CH3C(CH)O* → CH3C(C)O* + H* on Co(0001); harmonic transition-state theory on RPBE//rev-vdW-DF2; lg(k_fwd/s⁻¹) at 200 °C 8.1; lg(k_fwd/s⁻¹) at 300 °C 9.1; lg(k_fwd/s⁻¹) at 400 °C 9.9; log10 of the site-normalized backward rate constant in s⁻¹ at unit coverages, 300 °C 9.0
W(C2H5)F4* → W(C2H5)F3* + F* on W(110); harmonic transition-state theory on r2SCAN+rVV10//rev-vdW-DF2 (remark: the same calculation in rev-vdW-DF2 missed its lab check on barriers; no saddle, as the path falls straight to the products); lg(k_fwd/s⁻¹) at 200 °C 12.8; lg(k_fwd/s⁻¹) at 300 °C 12.8; lg(k_fwd/s⁻¹) at 400 °C 12.9; log10 of the site-normalized backward rate constant in s⁻¹ at unit coverages, 300 °C 7.9
reaction Al(CH3CH(CH2)CH3)3* + Ti(N(CH3)2)2Cl2* → Al(CH3CH(CH2)CH3)3Cl* + Ti(N(CH3)2)2Cl* on Al-terminated γ-TiAl(110); harmonic transition-state theory on rev-vdW-DF2 (remark: this method missed its lab check on barriers); log10 of the forward rate coefficient in s⁻¹ per surface site at 200 °C, for unit coverages of the reactants 8.8; log10 of the forward rate coefficient in s⁻¹ per surface site at 300 °C, for unit coverages of the reactants 9.7; log10 of the forward rate coefficient in s⁻¹ per surface site at 400 °C, for unit coverages of the reactants 10.4; log10 of the site-normalized backward rate constant in s⁻¹ at unit coverages, 300 °C 7.6
BCl2* → BCl* + Cl* on Rh(211); harmonic transition-state theory on RPBE//rev-vdW-DF2; lg(k_fwd/s⁻¹) at 200 °C 12.7; lg(k_fwd/s⁻¹) at 300 °C 12.7; lg(k_fwd/s⁻¹) at 400 °C 12.7; log10 of the site-normalized backward rate constant in s⁻¹ at unit coverages, 300 °C 0.3
CH3CH2C* → CH3CHC* + H* on Ru(0001); harmonic transition-state theory on rev-vdW-DF2 (remark: this method missed its lab check on barriers); lg(k_fwd/s⁻¹) at 200 °C 10.1; lg(k_fwd/s⁻¹) at 300 °C 10.6; lg(k_fwd/s⁻¹) at 400 °C 10.9; log10 of the site-normalized backward rate constant in s⁻¹ at unit coverages, 300 °C 8.1
CHOH* → HCO* + H* on the Al-terminated RuAl(100) surface; harmonic transition-state theory on rev-vdW-DF2 (remark: this method missed its lab check on barriers); lg(k_fwd/s⁻¹) at 200 °C 7.7; lg(k_fwd/s⁻¹) at 300 °C 8.6; lg(k_fwd/s⁻¹) at 400 °C 9.3; log10 of the site-normalized backward rate constant in s⁻¹ at unit coverages, 300 °C 0.6
HCN* decomposition to CN* + H* over Mo/N-terminated β-Mo2N(001); harmonic transition-state theory on r2SCAN+rVV10//rev-vdW-DF2 (remark: the same calculation in rev-vdW-DF2 missed its lab check on barriers); lg(k_fwd/s⁻¹) at 200 °C 11.3; lg(k_fwd/s⁻¹) at 300 °C 11.6; lg(k_fwd/s⁻¹) at 400 °C 11.8; log10 of the site-normalized backward rate constant in s⁻¹ at unit coverages, 300 °C 8.3; log10 of the reaction probability per incident gas molecule at 300 °C 0.0
CH2CNCH* + O* → CHCNCH* + OH* on Ir(111); harmonic transition-state theory on r2SCAN+rVV10//rev-vdW-DF2 (remark: the same calculation in rev-vdW-DF2 missed its lab check on barriers); log10 of the forward rate coefficient in s⁻¹ per surface site at 200 °C, for unit coverages of the reactants 1.3; log10 of the forward rate coefficient in s⁻¹ per surface site at 300 °C, for unit coverages of the reactants 3.3; log10 of the forward rate coefficient in s⁻¹ per surface site at 400 °C, for unit coverages of the reactants 4.8; log10 of the site-normalized backward rate constant in s⁻¹ at unit coverages, 300 °C 2.8
CNH2* → CNH* + H* on Mo(111); harmonic transition-state theory on r2SCAN+rVV10//rev-vdW-DF2 (remark: the same calculation in rev-vdW-DF2 missed its lab check on barriers); lg(k_fwd/s⁻¹) at 200 °C 5.3; lg(k_fwd/s⁻¹) at 300 °C 6.8; lg(k_fwd/s⁻¹) at 400 °C 7.8; log10 of the site-normalized backward rate constant in s⁻¹ at unit coverages, 300 °C 0.3
conversion of surface-bound SiI2OC(CH3)(CHC(CH3)(O)) to surface-bound SiIOC(CH3)(CHC(CH3)(O)) plus one I adatom on the silicon-terminated (011) face of IrSi (b the shortest axis, c the longest); harmonic transition-state theory on rev-vdW-DF2 (remark: this method missed its lab check on barriers); lg(k_fwd/s⁻¹) at 200 °C 10.9; lg(k_fwd/s⁻¹) at 300 °C 11.2; lg(k_fwd/s⁻¹) at 400 °C 11.5; log10 of the site-normalized backward rate constant in s⁻¹ at unit coverages, 300 °C 5.1
the reaction NiCp2* → Ni(Cp)* + (Cp)* on Si-terminated NiSi2(111); harmonic transition-state theory on optB88-vdW//rev-vdW-DF2 (remark: the same calculation in rev-vdW-DF2 missed its lab check on barriers; DFT didn't follow the whole path); lg(k_fwd/s⁻¹) at 200 °C 7.6; lg(k_fwd/s⁻¹) at 300 °C 8.6; lg(k_fwd/s⁻¹) at 400 °C 9.3; log10 of the site-normalized backward rate constant in s⁻¹ at unit coverages, 300 °C -8.7; log10 of the reaction probability per incident gas molecule at 300 °C -0.2
CH3CH2CH2* → CH3CHCH2* + H* on the Al-terminated Al3Ta(110) surface; harmonic transition-state theory on RPBE//rev-vdW-DF2; lg(k_fwd/s⁻¹) at 200 °C 2.4; lg(k_fwd/s⁻¹) at 300 °C 4.3; lg(k_fwd/s⁻¹) at 400 °C 5.6; log10 of the site-normalized backward rate constant in s⁻¹ at unit coverages, 300 °C 11.4
elementary step CH3Cl* + * → CH3* + Cl* on θ-CuAl2(001) with Al termination; harmonic transition-state theory on RPBE//rev-vdW-DF2; lg(k_fwd/s⁻¹) at 200 °C 9.0; lg(k_fwd/s⁻¹) at 300 °C 9.7; lg(k_fwd/s⁻¹) at 400 °C 10.2; log10 of the site-normalized backward rate constant in s⁻¹ at unit coverages, 300 °C -7.5; log10 of the reaction probability per incident gas molecule at 300 °C -5.4
C2H5* → CH3CH* + H* on the Si-terminated TaSi2(10-12) surface; harmonic transition-state theory on optB88-vdW//rev-vdW-DF2 (remark: the same calculation in rev-vdW-DF2 missed its lab check on barriers); lg(k_fwd/s⁻¹) at 200 °C 6.0; lg(k_fwd/s⁻¹) at 300 °C 7.2; lg(k_fwd/s⁻¹) at 400 °C 8.1; log10 of the site-normalized backward rate constant in s⁻¹ at unit coverages, 300 °C 8.2
CH2NH2* → CH2NH* + H* on Al/Ni-terminated NiAl(110); harmonic transition-state theory on rev-vdW-DF2 (remark: this method missed its lab check on barriers); lg(k_fwd/s⁻¹) at 200 °C 4.3; lg(k_fwd/s⁻¹) at 300 °C 5.9; lg(k_fwd/s⁻¹) at 400 °C 7.0; log10 of the site-normalized backward rate constant in s⁻¹ at unit coverages, 300 °C 5.3
cyclo[CCCHCHCCCHCH](a) → CHCHCCCHCHCC(a) step on an IrAl(110) slab with mixed Al–Ir termination; harmonic transition-state theory on r2SCAN+rVV10//rev-vdW-DF2 (remark: the same calculation in rev-vdW-DF2 missed its lab check on barriers); lg(k_fwd/s⁻¹) at 200 °C -8.2; lg(k_fwd/s⁻¹) at 300 °C -4.3; lg(k_fwd/s⁻¹) at 400 °C -1.6; lg(k_rev/s⁻¹) at 300 °C -4.4